Calculated properties

crystal, case, functional, remark, top zone-centre optical mode [cm-1]
In2 S4 Zn1, "sheet, -1.2% biaxial strain in its plane", GGA-PBE, without LO-TO splitting, 364